gaseous GaOBr, name: bromooxogallium; binary-encounter-Bethe (BEB) theory on G0W0 levels//ωB97X-D3(BJ) (remark: not checked against measurements); total ionisation cross section σ_ion for 100 eV electrons: 8.40 Å²; total ionisation cross section σ_ion for 200 eV electrons: 6.90 Å²; total ionisation cross section σ_ion for 500 eV electrons: 4.31 Å²; total ionisation cross section σ_ion for 1000 eV electrons: 2.72 Å²